rev-vdW-DF2 predicts that ScGe2GaTe5 (space group P3m1) has a V/N of 27.8 Å³ per atom.

r2SCAN gives Eu3PBi (space group P-6m2, No. 187) a V/N of 39.8 Å³ per atom.

PBEsol gives intermetallic Nb2W2Mo (space group Cm, No. 8) (+1.5% equibiaxial strain in (001)) a V/N of 16.4 Å³ per atom.

GFN1-xTB (tight binding) predicts that ordered Al0.5Ga0.5As (space group Cm, No. 8) has a V/N of 22.8 Å³ per atom.